DFT (r2SCAN) gives the (100) surface of PtNi3 [I4/mmm] (7.2 Å film) a density of states N(E) averaged over approximately EF ± 0.2 eV of 1.138 states/eV per atom, an electron spin polarization in an energy window around EF of -73.98 % and a largest atomic spin magnetic moment of 1.031 Bohr magnetons.
DFT (r2SCAN) predicts that Ti2Ru [I4/mmm] has a density of states N(E) averaged over approximately EF ± 0.2 eV of 0.967 states/eV per atom and an average Fermi velocity of 3.050 10⁵ m/s.
WC gives the (110) surface of TiNb [P4/mmm] (12.1 Å film) a density of states N(E) averaged over approximately EF ± 0.2 eV of 1.525 states/eV per atom.
DFT (r2SCAN) predicts that the La2RuZn4(100) surface [P4/nmm] (10.6-Å-thick slab) has a density of states N(E) averaged over approximately EF ± 0.2 eV of 0.470 states/eV per atom.